A missing N atom next to Ge on the Si site in β-Si$_{3}$N$_{4}$ (charge 0, spin 1/2, on the N site with 3 Si at a mean 1.73 Å, about Cs symmetry, nucleus: N with 3 Si at 1.71 to 1.72 Å, 4.69 Å from the atom with the most spin) was studied in DD-PBE0 on HSE06 geometries, where its a$_{iso}$(¹⁴N) equals 23.7 MHz, its ¹⁴N dipolar HFCC A$_{dip}$ (A∥ = A$_{iso}$ + 2A_dip) equals 4.24 MHz, its ¹⁴N quadrupole coupling constant e²qQ/h equals -2.08 MHz and its spin-up minus spin-down electron count in the atom's Voronoi cell equals 0.082 electrons. Within ωB97M-V//ωB97X-D3(BJ), ion-pair production in the gas phase (e + SnCl$_{3}$Br → SnCl$_{3}$⁺ + Br⁻ + e) (remark: not checked against measurements) is found to have a reaction threshold energy from thermochemistry at 0 K of 8.39 eV. Within HSE06//r2SCAN+rVV10, an amorphous InGaZnO$_{4}$ slab with 12.0 H adatoms per nm² on its originally bare surface (1.16 nm² slab cell) (remark: a rebuilt layer, which a real surface needn't reach; one patch of a glass that a learned potential made) is found to have a highest occupied state of the slab's upper half relative to the vacuum level of -5.62 eV and a lowest unoccupied eigenvalue of the upper half of the slab, aligned to the vacuum level of -2.73 eV. the gas-phase dissociative electron attachment e⁻ + TiCpBr2 → TiCpBr⁻ + Br was studied in PBE0-D3(BJ)//ωB97X-D3(BJ) (remark: not checked against measurements; a ground state's spin is unsure), where its reaction threshold energy from thermochemistry at 0 K equals 3.05 eV.